an O vacancy near the interface of amorphous Al2O3 on amorphous In3GaZn2O8, 2.0 Å into the amorphous Al2O3 from interface 1, at a site bonded to 2 Al + 1 In by r²SCAN (remark: one site in one model; shallow levels aren't counted; a nearby site is lower; a lower state of another sort isn't counted; a lower structure may be missing) → lowest-formation-energy charge state across the whole amorphous In3GaZn2O8 band gap 2 e